formula & functional & remark & result \\
\hline
C2/m NbAs2(20-1) on P-4m2 HgCdTe2(001) [zincblende (100)] & r²SCAN+rVV10 & this method failed a lab check: work of separation & interfacial work of separation 0.354 J/m2 \\
I-42m Cu2ZnGeSe4(001) on P63/mmc MoSe2(0001) & r²SCAN+rVV10 & - & interfacial work of separation 0.363 J/m2; minimum distance across the interface d$_{min}$ 2.49 Å; interfacial dipole 0.350 eV \\
R3m MoS2(0001) on P-3m1 SrZn2P2(0001) & r²SCAN+rVV10 & - & interfacial work of separation 0.410 J/m2; minimum distance across the interface d$_{min}$ 2.82 Å; interfacial dipole -0.109 eV \\
film of cubic Al(111) on trigonal La$_2$O$_2$S(01-11) & r²SCAN+rVV10 & this method failed a lab check: work of separation & interfacial work of separation 0.893 J/m2 \\